Calculated properties

| Formula | Space group | System | Functional | Remark | Result |
|---|---|---|---|---|---|
| Ag2Rh2Pt5 | Imm2 | - | LDA (VWN) | - | average DOS within approximately ±0.4 eV of the Fermi level 1.486 states/eV per atom |
| Nb4W3 | R-3m | - | optB88-vdW | - | average DOS within approximately ±0.4 eV of the Fermi level 0.839 states/eV per atom |
| LaMgSb2 | P4/nmm | neutral antimony vacancy (4-fold site), supercell of 32 atoms | r²SCAN | - | average DOS within approximately ±0.4 eV of the Fermi level 0.433 states/eV per atom |
| AgPtPdIrO6 | R3 | - | optB86b-vdW | - | average DOS within approximately ±0.4 eV of the Fermi level 0.642 states/eV per atom; formation energy referenced to the R3 phases of IrPt2AgO6 and IrPd2AgO6 9.322 meV per atom |
| ZnNi9Sb2 | P4/mmm | substitutional gallium on the zinc site, 1/4 substitution | r²SCAN | - | average DOS within approximately ±0.4 eV of the Fermi level 0.602 states/eV per atom; spin polarisation of the electronic states near the Fermi level -16.34 %; total spin magnetic moment of the cell 3.024 μB; largest on-site spin moment 0.413 μB |
| Sn2Au3Ca2 | C2/m | neutral calcium vacancy (next to 6 Au, 2 Ca and 6 Sn), supercell of 42 atoms | r²SCAN | - | average DOS within approximately ±0.4 eV of the Fermi level 0.334 states/eV per atom |
| Ti4Hf4C5 | R3m | - | r²SCAN | doubtful: the average over energy may be far from the value at the Fermi level itself, and can even change the other way | average DOS within approximately ±0.4 eV of the Fermi level 0.435 states/eV per atom |
| RuMoNb2 | P4/mmm | neutral niobium on the ruthenium site, supercell of 32 atoms | HSE06 | - | average DOS within approximately ±0.4 eV of the Fermi level 0.377 states/eV per atom |
| Nb2Zr3Ge3 | P63/mcm | substitutional gallium on the germanium site, 1/12 substitution | PBEsol | - | average DOS within approximately ±0.4 eV of the Fermi level 0.586 states/eV per atom |
| SnHgSr | Cmc21 | substitutional zirconium on the strontium site, 1/8 substitution | PBEsol | - | average DOS within approximately ±0.4 eV of the Fermi level 0.388 states/eV per atom |
| trititanium aluminide (Ti3Al) | I4/mmm | neutral aluminum vacancy, supercell of 36 atoms | r2SCAN+rVV10 | - | average DOS within approximately ±0.4 eV of the Fermi level 1.043 states/eV per atom |
| NbMoS2Se2 | Imm2 | neutral Se vacancy (next to 3 Mo), 24-atom cell | PBEsol | - | average DOS within approximately ±0.4 eV of the Fermi level 0.504 states/eV per atom |
| Ta3ZrC4 | Pmmm | - | r2SCAN+SOC | - | average DOS within approximately ±0.4 eV of the Fermi level 0.306 states/eV per atom |
| NiPdMgO4 | Imma | - | r²SCAN | - | average DOS within approximately ±0.4 eV of the Fermi level 0.205 states/eV per atom; spin polarisation of the electronic states near the Fermi level 28.48 %; largest on-site spin moment 1.654 μB |
| TiTa3Nb2C3 | P3m1 | neutral Nb-on-Ta antisite (site 3 of 3), 36-atom cell | HSE06 | - | average DOS within approximately ±0.4 eV of the Fermi level 0.337 states/eV per atom |
| La2Cu4Zn3Ga | P-4m2 | neutral Zn vacancy (4-fold site), 30-atom cell | HISS | - | average DOS within approximately ±0.4 eV of the Fermi level 0.523 states/eV per atom |